the K–Nb pair (neutral atoms, isolated) (lowest-lying state found, measured from the free-atom dissociation limit) was studied in scalar-relativistic ωB97M-V (remark: not checked against measurements), where its pair interaction energy at an interatomic distance of 0.25 Å equals 8367.4 eV, its pair interaction energy at an interatomic distance of 0.3 Å equals 5522.8 eV, its pair interaction energy at an interatomic distance of 0.35 Å equals 3851.7 eV, its pair interaction energy at an interatomic distance of 0.4 Å equals 2674.6 eV, its pair interaction energy at an interatomic distance of 0.45 Å equals 1906.1 eV and its pair interaction energy at an interatomic distance of 0.5 Å equals 1403.6 eV.

Within r2SCAN+rVV10//rev-vdW-DF2, SiHF$_{3}$* dissociation to SiHF$_{2}$* + F* at the (110) surface of molybdenum (remark: not checked against measurements) is found to have a ΔE$_{rxn}$ (species adsorbed separately) of -1.42 eV.